When ZrTi$_3$O$_8$ (space group P2) is calculated with HSE, the optical dielectric constant is 5.43, the lowest zone-center optical phonon frequency is 112 1/cm and the ω$_{max}$(Γ) with LO–TO splitting is 859 1/cm.

When CuAlF$_5$ (space group C2/c) (temperature: 300) is calculated with HSE, the four-phonon scattering fraction for heat-carrying phonons at room temperature (BTE, HSE06) is 21.8 % and the cutoff MFP giving half of the total lattice thermal conductivity at room temperature by the BTE with the HSE06 hybrid functional is 2.7 nm.